formula	space group	method	remark	result
intermetallic RhIn2	I4/mcm, No. 140	r2SCAN	doubtful	elastic constant C33 225.5 GPa; elastic constant C44 42.53 GPa; Drude plasma energy (mean over directions) 6.101 eV; Drude plasma energy (in the basal plane) 6.673 eV; Drude plasma energy (along c) 4.754 eV; resistivity times mean free path, ρλ (mean over directions) 11.45 10⁻¹⁶ Ω m²
Ca2RuNiGe2	P-4m2	PBEsol	-	elastic constant C33 66.59 GPa; elastic constant C44 39.77 GPa; Drude plasma energy (mean over directions) 3.441 eV; Drude plasma energy (in the basal plane) 3.390 eV; Drude plasma energy (along c) 3.540 eV; resistivity times mean free path, ρλ (mean over directions) 16.50 10⁻¹⁶ Ω m²
Nb3Pt2	I4/mmm	PBEsol	-	elastic constant C33 425.3 GPa; elastic constant C44 104.1 GPa; Poisson's ratio (Hill average) 0.354; longitudinal speed of sound in a polycrystal 5.002 km/s; transverse speed of sound in a polycrystal 2.378 km/s; elastic Debye temperature 314.4 K
Ga2B4As3Sb3	P3m1	PBEsol	-	elastic constant C33 218.9 GPa; elastic constant C44 57.76 GPa; Poisson's ratio (Hill average) 0.209; Vickers hardness (empirical estimate) 10.16 GPa; longitudinal speed of sound in a polycrystal 5.645 km/s; transverse speed of sound in a polycrystal 3.424 km/s
LaMgPtGe2 (lanthanum magnesium platinum germanide)	I-4m2, No. 119	HSE06	-	elastic constant C33 174.5 GPa; elastic constant C44 72.21 GPa; Poisson's ratio (Hill average) 0.249; longitudinal speed of sound in a polycrystal 4.643 km/s; transverse speed of sound in a polycrystal 2.683 km/s; elastic Debye temperature 327.0 K
Mn4AlC (manganese aluminum carbide)	I422, No. 97	PBEsol	-	elastic constant C33 495.4 GPa; elastic constant C44 153.6 GPa; Poisson's ratio (Hill average) 0.365; longitudinal speed of sound in a polycrystal 7.175 km/s; transverse speed of sound in a polycrystal 3.307 km/s; elastic Debye temperature 518.6 K
Y2OsAgC	P4/mmm	PBEsol	-	elastic constant C33 473.9 GPa; elastic constant C44 41.58 GPa; Poisson's ratio (Hill average) 0.285; longitudinal speed of sound in a polycrystal 4.987 km/s; transverse speed of sound in a polycrystal 2.733 km/s; elastic Debye temperature 341.2 K
intermetallic YZrCu2In2	P-6m2, No. 187	HSE06	-	elastic constant C33 100.9 GPa; elastic constant C44 49.43 GPa; Poisson's ratio (Hill average) 0.292; longitudinal speed of sound in a polycrystal 4.389 km/s; transverse speed of sound in a polycrystal 2.379 km/s; elastic Debye temperature 288.4 K
Hf6Ga2C	P4/mmm	PBEsol	-	elastic constant C33 191.1 GPa; elastic constant C44 74.14 GPa; Poisson's ratio (Hill average) 0.273; longitudinal speed of sound in a polycrystal 4.298 km/s; transverse speed of sound in a polycrystal 2.404 km/s; elastic Debye temperature 303.0 K
HfTiN2O	I4mm, No. 107	r2SCAN	-	elastic constant C33 277.0 GPa; elastic constant C44 23.93 GPa; Poisson's ratio (Hill average) 0.378; longitudinal speed of sound in a polycrystal 6.394 km/s; transverse speed of sound in a polycrystal 2.832 km/s; elastic Debye temperature 380.4 K
MgZn4STe4	I-4	PBE0-1/3	-	elastic constant C33 71.97 GPa; elastic constant C44 31.10 GPa; Poisson's ratio (Hill average) 0.302; longitudinal speed of sound in a polycrystal 4.064 km/s; transverse speed of sound in a polycrystal 2.165 km/s; elastic Debye temperature 238.4 K
CaPt2B2C	I4/mmm, No. 139	PBEsol	-	elastic constant C33 315.4 GPa; elastic constant C44 54.61 GPa; Drude plasma energy (mean over directions) 3.672 eV; Drude plasma energy (in the basal plane) 3.669 eV; Drude plasma energy (along c) 3.678 eV; resistivity times mean free path, ρλ (mean over directions) 26.51 10⁻¹⁶ Ω m²
intermetallic Ta2PtGa3	R-3m, No. 166	PBEsol	-	elastic constant C33 380.8 GPa; elastic constant C44 97.58 GPa; Poisson's ratio (Hill average) 0.294; longitudinal speed of sound in a polycrystal 4.833 km/s; transverse speed of sound in a polycrystal 2.612 km/s; elastic Debye temperature 350.1 K
VReS3Te	P3m1	rVV10	-	elastic constant C33 70.76 GPa; elastic constant C44 14.39 GPa; Poisson's ratio (Hill average) 0.274
ScZrRuAu	P4mm	PBEsol	-	elastic constant C33 175.4 GPa; elastic constant C44 50.85 GPa; Drude plasma energy (mean over directions) 5.018 eV; Drude plasma energy (in the basal plane) 4.771 eV; Drude plasma energy (along c) 5.477 eV; resistivity times mean free path, ρλ (mean over directions) 10.08 10⁻¹⁶ Ω m²
ZrNi2P2	P-3m1	PBEsol	-	elastic constant C33 279.4 GPa; elastic constant C44 80.62 GPa; Drude plasma energy (mean over directions) 5.183 eV; Drude plasma energy (in the basal plane) 4.969 eV; Drude plasma energy (along c) 5.587 eV; resistivity times mean free path, ρλ (mean over directions) 8.682 10⁻¹⁶ Ω m²